Simulation summary

Boltzmann equation in r2SCAN+U predicts that CeNiTeO6 (#102) (remark: without scattering by spins) has a ratio of maximum to minimum directional lattice thermal conductivity at 300 K from the Boltzmann transport equation with r2SCAN+U of 1.20, a smallest principal value of the lattice thermal conductivity tensor at 300 K from the Boltzmann transport equation with r²SCAN+U of 3.43 W m-1 K-1 and a Tr(κph)/3 at 300 K from the phonon Boltzmann equation at the r2SCAN+U level of 3.90 W m-1 K-1.
Boltzmann equation in r2SCAN+U predicts that Na2Cu5Si4O14 (#2) (remark: without scattering by spins) has a ratio of maximum to minimum directional lattice thermal conductivity at 300 K from the Boltzmann transport equation with r2SCAN+U of 3.90, a smallest principal value of the lattice thermal conductivity tensor at 300 K from the Boltzmann transport equation with r²SCAN+U of 1.87 W m-1 K-1 and an isotropically averaged lattice contribution to the thermal conductivity at 300 K (DFT+U, r2SCAN functional) of 5.30 W m-1 K-1.
Boltzmann equation in r2SCAN+U gives wolframite NiWO4 (remark: without scattering by spins) a ratio of maximum to minimum directional lattice thermal conductivity at 300 K from the Boltzmann transport equation with r2SCAN+U of 1.79, a smallest principal value of the r2SCAN+U lattice thermal conductivity tensor at 300 K of 6.90 W m-1 K-1 and a Tr(κph)/3 at 300 K from the phonon Boltzmann equation at the r2SCAN+U level of 9.22 W m-1 K-1.
Boltzmann equation in r2SCAN+U predicts that YMnFeO5 (#55) (remark: without scattering by spins) has a ratio of maximum to minimum directional lattice thermal conductivity at 300 K from the Boltzmann transport equation with r2SCAN+U of 1.75, a smallest principal value of the lattice thermal conductivity tensor at 300 K from the Boltzmann transport equation with r²SCAN+U of 7.10 W m-1 K-1 and an isotropically averaged lattice contribution to the thermal conductivity at 300 K (DFT+U, r2SCAN functional) of 9.92 W m-1 K-1.
Boltzmann equation in r2SCAN+U gives Ba3Cu2O5 (#71) (remark: without scattering by spins) a ratio of maximum to minimum directional lattice thermal conductivity at 300 K from the Boltzmann transport equation with r2SCAN+U of 1.24, a smallest principal value of the lattice thermal conductivity tensor at 300 K from the Boltzmann transport equation with r²SCAN+U of 4.45 W m-1 K-1 and an isotropically averaged lattice contribution to the thermal conductivity at 300 K (DFT+U, r2SCAN functional) of 4.82 W m-1 K-1.
Boltzmann equation in r2SCAN+U gives GdCrTeO6 (#163) (remark: without scattering by spins) a ratio of maximum to minimum directional lattice thermal conductivity at 300 K from the Boltzmann transport equation with r2SCAN+U of 1.23, a smallest principal value of the lattice thermal conductivity tensor at 300 K from the Boltzmann transport equation with r²SCAN+U of 8.90 W m-1 K-1 and an isotropically averaged lattice contribution to the thermal conductivity at 300 K (DFT+U, r2SCAN functional) of 10.24 W m-1 K-1.
Boltzmann equation in r2SCAN+U predicts that LiV4O5F7 (P1) (remark: without scattering by spins) has a ratio of maximum to minimum directional lattice thermal conductivity at 300 K from the Boltzmann transport equation with r2SCAN+U of 1.32, a smallest principal value of the lattice thermal conductivity tensor at 300 K from the Boltzmann transport equation with r²SCAN+U of 3.79 W m-1 K-1, a Tr(κph)/3 at 300 K from the phonon Boltzmann equation at the r2SCAN+U level of 4.31 W m-1 K-1 and a r2SCAN+U direction-averaged lattice thermal conductivity κL for 50 nm grains at 300 K of 3.0 W m-1 K-1.
Boltzmann equation in r2SCAN+U predicts that SrZnMn(PO4)2 (#2) (remark: without scattering by spins) has a ratio of maximum to minimum directional lattice thermal conductivity at 300 K from the Boltzmann transport equation with r2SCAN+U of 1.24, a smallest principal value of the r2SCAN+U lattice thermal conductivity tensor at 300 K of 1.98 W m-1 K-1 and a Tr(κph)/3 at 300 K from the phonon Boltzmann equation at the r2SCAN+U level of 2.21 W m-1 K-1.